First-principles data

1. bare Pnma-NiSi(010) (shortest cell edge along b), I atom (bonded to Hf, and to Ni and Si of the surface) of intact adsorbed HfI4, coverage 0.89 per nm²: RPBE ΔSCF on r²SCAN+rVV10 geometries (remark: its lab check passed, but had no case like this; the thin slab distorts; the surface is metastable, as it has a lower form; partly dissociated, with a bond stretched by over 18%; at best metastable, as a reacted form is lower) I 3d5/2 BE (vs. EF, one-point calibration to experiment) 619.34 eV
2. hydroxylated w-ZnO(0001) with a bridging OH coverage of 5.6 nm⁻², I atom (bonded to Zn of the surface; accepting an H bond from O; one of 2 alike) of reacted SiH2I2 (split into SiH2 (on O) and 2 × I (on Zn)), coverage 0.92 per nm²: HSE06 ΔSCF on r²SCAN+rVV10 geometries (remark: its lab check passed, but had no case like this; the slab has an unscreened polarization field; the slab's own field lowers the top's lines by roughly 0.2 eV against the substrate's; other products may be lower) binding energy Eb of the iodine 3d5/2 level with respect to the vacuum level of the surface without adsorbates (calibrated to one measured line) 622.46 eV